| Formula | Space group | System | Method | Remark | Result |
|---|---|---|---|---|---|
| low-density non-crystalline InGaZnO4 (mass density 5.24 g/cm³) | - | In atom (bonded to 5 O; to 6 O without the defect; 2.87 Å from the defect) at an O vacancy with one H 3.9 Å away (charge -1; as H on metal; the missing O was bonded to 2 In and 1 Ga; the metals nearest to the vacant site are In at 1.6 Å, In at 2.0 Å, In at 2.9 Å, In at 3.5 Å and Ga at 3.5 Å) | r2SCAN | such values missed their lab check, which had only other elements; a learned potential made the glass; metals trap two of the electrons, and in HSE06 such forms are almost never as stable as charge +1 | nuclear quadrupole interaction constant C_Q(¹¹⁵In) 405 MHz; EFG asymmetry parameter η 0.61 |
| wurtzite aluminium nitride | P63mc, no. 186 | S_N–Ga_Al pair, charge 0, spin 1/2, about Cs symmetry, nucleus: Al with 4 N at 1.89 to 1.92 Å, 2.64 Å from the atom with the most spin, mean of 2 alike | HSE06 | the sign means little, as η is near 1 | ²⁷Al CQ -2.00 MHz; EFG asymmetry parameter η 0.99 |
| gaseous SbH(NEtMe)2⁺ | - | doublet, cation of: bis(ethylmethylamido)hydridoantimony | ωB97X-D3(BJ) | - | zero-point energy 6.216 eV |
| Si dangling bond (backed by two O and one Si) with added CH3 near the interface of SiO2 on Si0.75Ge0.25(110) strained to Si | - | in the amorphous SiO2, 1.4 Å away from interface 1 | HSE06 | one site in one model; shallow levels aren't counted; a lower structure may be missing | stable charge state for EF from EV to EC in Si0.75Ge0.25 0.00 e |
| amorphous In-Ga-O with In:Ga = 1:2 | - | O atom (bonded to 2 In and 2 Ga at 1.86 to 2.19 Å), pristine, quenched model 7 | r2SCAN | such values missed their lab check; a learned potential made the glass | ¹⁷O NMR quadrupolar coupling parameter C_Q -1.53 MHz; EFG asymmetry parameter η 0.46 |
| V_O defect in the interface region of a-La2O3 on a-HfO2 | - | z = 4.9 Å into a-La2O3 (z = 0 at interface 1), bonding neighbors: 4 La | HSE06 | one site in one model; the glass itself may hold the carrier; not converged with the cell's size; this method missed its lab check; includes rebonding | vertical trap level ET − EV(a-La2O3) for charge +1 → 0 4.50 eV; Franck-Condon relaxation energy in charge state 0 after the vertical transition from +1 0.78 eV; vertical trap level ET − EV(a-La2O3) for charge 0 → +1 3.06 eV; Franck-Condon relaxation energy in charge state +1 after the vertical transition from 0 0.66 eV; mass-weighted displacement ΔQ between charge states +1 and 0 14.5 amu^½ Å |
| a-Ti45B30N25 | - | quenched from the melt | r2SCAN on PBEsol geometries | some light atoms bonded to each other; a learned potential made the glass | g(EF) 0.40 states/(eV atom) |
| 4H-SiC | P63mc | Al on Si's site next to a vacancy of Si, on the hexagonal site of Si and the quasi-cubic site of Si, net spin 2 μB at charge -1 and 3 μB at charge -2 | HISS | the same atoms are lower as another defect; the spin is unsure; may be a broken-symmetry spin state; the pair isn't bound at some charges; this method missed its lab check | transition level ε(-/2-) measured from the VBM 2.18 eV; transition level ε(-/2-) measured down from the CBM 1.50 eV |
| InP | F-43m | interstitial Li at the coherent twin boundary on (111), a rotation twin, charge +1, relative to its lowest site in the bulk on the polar fault's lower-energy side | r2SCAN (VASP) | not checked against measurements; uncertain by about 0.005 eV from the potential step across the fault | relative energy of the site coordinated by 3 P, 0.4 Å from the fault centre towards the cation-terminated face 0.196 eV; site energy E_site for a position adjacent to 4 P and offset 3.0 Å from the middle of the fault toward the anion-polar face 0.006 eV; relative energy of the site coordinated by 4 In and 6 P atoms, 3.0 Å from the fault centre towards the cation-terminated face 0.507 eV; E_site (3.8 Å from the fault midplane toward the anion face, neighbors: 4 In + 6 P) 0.523 eV; relative energy of the site coordinated by 4 P, 3.9 Å from the fault centre towards the cation-terminated face -0.004 eV; relative energy of the site coordinated by 4 In and 6 P atoms, 6.4 Å from the fault centre towards the cation-terminated face 0.516 eV |
| C diffusion along the Ru(0001)/Ti-terminated TiN(111) coincidence interface | - | surface cell ratio 16:13, misorientation 13.9°, ε1 = 0.3% and ε2 = 0.3% in TiN | RPBE | the same calculation in r2SCAN missed its lab check; an idealized interface | energy difference between substitutional C and the most stable state of C there 1.62 eV; relative energy of interstitial C, referenced to the most stable C state there 0.00 eV |
| bare aluminum (111) substrate | - | band of the antisymmetric C-H stretch of CH3 bonded to Si (4 modes per cell) at the reacting site after the step SiMe3* → SiMe2* + Me* (earlier: SiMe3(NMe2) dissociates at its bond to NMe2), cell area 1.1 nm² | rev-vdW-DF2 | such values missed their lab check in r2SCAN+rVV10; the product may have lower forms | intensity-weighted average harmonic wavenumber 2992 cm⁻¹ |
| gas-phase dissociative ionization e⁻ + TeMe(NHtBu) → TeMe⁺ + NHtBu + 2 e⁻ | - | - | r2SCAN-D4//ωB97X-D3(BJ) | not checked against measurements | 0 K thermochemical limit for the reaction 10.15 eV |
| Ru(dmbd)(CO)3 adsorbed on Al-terminated RuAl(100) precovered with 6.2 CH3 per nm² | - | 1.61 nm² cell, dmbd: 2,3-dimethylbutadiene | RPBE//rev-vdW-DF2 | the same calculation in rev-vdW-DF2 missed its lab check on clean surfaces | E_ads (negative if bound) 0.53 eV |
| Cd-doped BP (F-43m, 6.7×10²⁰ cm⁻³, 1.56% of B sites substituted) | - | regular array of uncharged dopant atoms, r2SCAN-optimized cell of the undoped host, site point group -43m | r2SCAN | not checked against measurements | interatomic distance from Cd averaged over its first nearest neighbors (1NN) 2.300 Å; Cd off-centering distance 0.00 Å; average nearest-neighbor distance of the replaced atom in the undoped crystal 1.964 Å |
| wurtzite gallium mononitride | - | P_N–Ca_Ga pair, overall spin moment 1 μB when the defect charge is 0, 0 μB when it is -1 | HISS | the pair isn't bound at some charges; such values missed their lab check | vertical PL energy, conduction band electron captured by the defect at q = 0 1.99 eV; vertical photoionisation energy for electron release from charge state -1 3.19 eV; vertical PL energy, valence band hole captured by the defect at q = -1 0.87 eV; E_abs for hole photoemission to the valence band from q = 0 (vertical) 2.07 eV |
| the reaction H2O* → OH* + H* on Rh(211) precovered with 1.7 (Cp) per nm² | - | 1.78 nm² cell | RPBE//rev-vdW-DF2 | the search may have missed a lower arrangement of the layer; the clean surface's cell may differ in width | coverage-induced shift of the transition-state energy from its clean-surface value, both relative to the gas phase 0.02 eV |